Task: estimate the DFT (r2SCAN) result for CoSnBr5F in P21.
Answer: theoretical density 4.22 g/cm³, energy above the lowest-energy combination of other phases 26 meV per atom and cohesion energy 2.94 eV/atom